Calculated properties

Y₂Au₂Sn (P4₂/mnm), neutral native Au interstitial, 40 atoms per supercell, pure elements as reference by hybrid DFT (HSE06) (remark: doubtful: it includes the strain energy of another functional's geometry) → defect formation energy 0.24 eV
SrMg₅Y₄ (P4/mmm), neutral vacant Mg site (site 2 of 3), 40 atoms per supercell, pure elements as reference by DFT (r2SCAN) → defect formation energy 1.31 eV
Pt₂SnSb₃ (Pm), neutral vacant Pt site (next to 4 Sb and 2 Sn), 24 atoms per supercell, pure elements as reference by DFT (LDA) (remark: doubtful: it includes the strain energy of another functional's geometry) → defect formation energy 2.72 eV
Hf₃C₂Sb (P6₃/mmc), neutral antisite Sb on the Hf sublattice (3-fold site), 48 atoms per supercell, pure elements as reference by r²SCAN+D3(BJ)+SOC (remark: doubtful: it includes the strain energy of another functional's geometry) → defect formation energy 5.01 eV